Simulation summary

The (10-10) surface of Y3PtAl3Si2 in P-62m (17.8 Å film) was studied in r²SCAN, where its E_vac − EF equals 2.90 eV.
The (0001) surface of Mg2Ga in P63/mmc (21.6 Å film) was studied in r²SCAN (remark: doubtful), where its E_vac − EF equals 3.81 eV.
A slab cut parallel to the (10-10) plane of InBiO2 (thickness: approx. 9 Å, indexing: ordered cell) was studied in HSE06 (remark: doubtful), where its E_vac − EF equals 4.24 eV.
A (110) film of Au2Al (about 8 Å thick, with Mg for the outermost Al) was studied in LDA (remark: doubtful), where its E_vac − EF equals 4.45 eV.
The (100) surface of FeCoPt in I4mm (5.3 Å film) was studied in PBEsol, where its E_vac − EF equals 4.91 eV.
Within BEEF-vdW, a Nb2Ru6B(111) slab in Fm-3m, no. 225 (4.5-Å-thick slab) is found to have an E_vac − EF of 5.12 eV.
a BaSrIn(110) slab in F-43m, no. 216 (11.5-Å-thick slab) was studied in PBEsol, where its E_vac − EF equals 2.75 eV.
Within PBEsol, a BaIn(010) slab in Cmcm, no. 63 (6.2-Å-thick slab) is found to have an E_vac − EF of 2.08 eV.
Within PBEsol, a Co2AgAl4(11-20) slab in R-3m, no. 166 (5.6-Å-thick slab) is found to have an E_vac − EF of 4.25 eV.
The (100) surface of Sc2Mn2CSi2 in I4/mmm (5.7 Å film) was studied in PBEsol, where its E_vac − EF equals 4.00 eV.
a Zr5Te4(101) slab in I4/m, no. 87 (14.3-Å-thick slab) was studied in PBEsol, where its E_vac − EF equals 3.48 eV.
a PtAg2(001) slab in P2/m, no. 10 (12.3-Å-thick slab) was studied in MS-B86bl (remark: doubtful), where its E_vac − EF equals 4.45 eV.
A slab cut parallel to the (110) plane of CrIr4 (film thickness ~8 Å, {210}-oriented with respect to the parent cubic axes) was studied in HSE06 (remark: doubtful), where its E_vac − EF equals 5.05 eV.
The (100) surface of Mg2In5Bi in Pbam (16.9 Å film) was studied in BEEF-vdW (remark: doubtful: the cells may differ in a second way, such as a distortion that only some of them made, so their differences needn't come from the stated change), where its E_vac − EF equals 4.15 eV.
a Ni5Ge(010) slab in Cmmm, no. 65 (10.4-Å-thick slab) was studied in HSE06 (remark: doubtful: the run may have ended in a false, metastable or unconverged electronic or spin state), where its E_vac − EF equals 4.47 eV.
Within r²SCAN, a slab cut parallel to the (110) plane of Zr2FeIn (around 9 Å in thickness, indices relative to the ordered structure's axes, outermost In exchanged for Sn) is found to have an E_vac − EF of 3.86 eV.
Within HISS, the (100) surface of VAu in P21/m (10.9 Å film) is found to have an E_vac − EF of 4.05 eV.
A slab cut parallel to the (0001) plane of Ca3Mg4Y2 (thickness: approx. 10 Å, indexing: ordered cell) was studied in PBEsol, where its E_vac − EF equals 2.62 eV.
a SrRh2Ga2(100) slab in P4/nmm, no. 129 (6.5-Å-thick slab) was studied in r²SCAN, where its E_vac − EF equals 3.74 eV.
The (11-20) surface of Mg4Ag3Ge in R-3m (11.6 Å film) was studied in r²SCAN, where its E_vac − EF equals 4.02 eV.
a HfCoGe(001) slab in Pnma, no. 62 (3.6-Å-thick slab) was studied in r²SCAN, where its E_vac − EF equals 3.70 eV.
A free-standing 2D crystal of zirconium tritelluride in P2_1/m, no. 11 (layer count 2) was studied in rVV10 (remark: doubtful), where its E_vac − EF equals 5.08 eV.
The Sn(Bi) defect in a sheet of SiBiTe3 (1-in-6 replacement) was studied in PBEsol (remark: doubtful), where its E_vac − EF equals 4.80 eV.
A slab cut parallel to the (0001) plane of Mg2CuAl (around 13 Å in thickness, indices relative to the ordered structure's axes, outermost Mg exchanged for Cd) was studied in HSE06, where its E_vac − EF equals 3.52 eV.